First-principles data

Within r2SCAN+U, calcium metavanadate (space group C2/m) is found to have a shear modulus of 29 GPa and a Young's modulus of 69 GPa.